CaWO4(100) surface in No. 141, 7.4 Å thick by r²SCAN+rVV10 -> electron affinity (EA) 2.91 eV
BaTiO3(110) surface in No. 15, 15.1 Å thick by r2SCAN -> electron affinity (EA) 1.76 eV [expt.: BaTiO3 (phase not stated): electron affinity 3.82 eV (conduction band minimum relative to vacuum)]
YScInN3(100) surface in No. 129, 9.9 Å thick by HISS -> electron affinity (EA) 2.50 eV
Ba2PdPH in P21/m, (010) surface, 8.8 Å film by MS2 -> electron affinity (EA) 1.42 eV
NbAsO5 in P4/n, (100) surface, 9.9 Å film by optB86b-vdW -> electron affinity (EA) 5.41 eV
Ca3FeN3 in Cmcm, (110) surface, 12.8 Å film by HSE06 -> electron affinity (EA) 2.52 eV
UBi2O6(11-20) surface in No. 164, 7.8 Å thick by r2SCAN -> electron affinity (EA) 3.95 eV
LiO2 in Pbca, (001) surface, 7.4 Å film by r2SCAN -> electron affinity (EA) 4.62 eV
α-Na2UO4(100) surface, 14.2 Å thick by HSE06 -> electron affinity (EA) 3.10 eV
In3Ga2As4Sb(11-20) surface in No. 160, 6.4 Å thick by r2SCAN -> electron affinity (EA) 4.48 eV
ZnWO4(010) surface in No. 14, 11.7 Å thick by HISS -> electron affinity (EA) 4.54 eV
GaAlAsSb in Pmc21, (110) surface, 14.4 Å film by HSE06 -> electron affinity (EA) 3.77 eV
FeIn2S4(101) surface in No. 121, 9.9 Å thick by r2SCAN -> electron affinity (EA) 4.92 eV
YLuS3(110) surface in No. 63, 3.6 Å thick by r2SCAN -> electron affinity (EA) 4.35 eV
GdTe2(100) surface in No. 129, 8.8 Å thick by r2SCAN -> electron affinity (EA) 4.54 eV
Al5P4Sb(010) surface in No. 8, 7.9 Å thick by HSE12s -> electron affinity (EA) 4.19 eV
Ca3SnSe4, (110) film, ~12 Å thick ({100} of the parent cubic lattice), outermost Ca replaced by Mg by HSE06 -> electron affinity (EA) 3.48 eV
Bi2Sb2Ga2Te9 in C2/m, sheet, 2 layers by SG4 -> electron affinity (EA) 4.60 eV
LiCl, (110) film, thickness ≈ 12 Å, Ag substituted for the outermost Li by PBEsol+D3(BJ) -> electron affinity (EA) 4.06 eV
Tl2ReBr6 in No. 12, sheet, 2-layer-thick film by HSE06 (remark: not the ground state) -> electron affinity (EA) 4.37 eV
LiC2HO2(110) surface in No. 2, 8.9 Å thick by r2SCAN -> electron affinity (EA) 3.52 eV
HfMoO4(110) surface in No. 141, 5.3 Å thick by HSE06 -> electron affinity (EA) 2.43 eV
GeTe in No. 156, sheet, 2-layer-thick film by rVV10 (remark: doubtful) -> electron affinity (EA) 4.42 eV [expt.: GeTe (R3m): electron affinity 4.2 eV (2e+20 carriers per cm³, from Al-Al2O3-GeTe junction, tunnelling)]
SrMn2F6(10-11) surface in No. 162, 14.0 Å thick by r²SCAN+rVV10 -> electron affinity (EA) 2.45 eV